DFT results

With BEEF-vdW, we obtain for monoclinic ScIn2Te2S2 [Cm] a density of states within about 0.2 eV of the Fermi level of 0.363 states/eV per atom.